Computed values

Calculations on the (10-10) surface of Y3ZnGa3Ge2 (P-62m) (18.3 Å film) with r2SCAN yield a density of states within about 0.2 eV of the Fermi energy of 0.332 states/eV per atom.
With HSE06, we obtain for orthorhombic PtAu5 (Cmmm, orthorhombic) a density of states within about 0.2 eV of the Fermi energy of 0.237 states/eV per atom.
With LDA, we obtain for a slab model of the (100) surface of VWRu (roughly 8 Å in thickness, outermost Ru sites occupied by Os) a density of states within about 0.2 eV of the Fermi energy of 0.991 states/eV per atom.
With vdW-DF3-opt2, we obtain for tetragonal Sr4Mg3Ag(110) surface (P4/mmm, tetragonal) (thickness t = 14.3 Å) a density of states within about 0.2 eV of the Fermi energy of 0.890 states/eV per atom.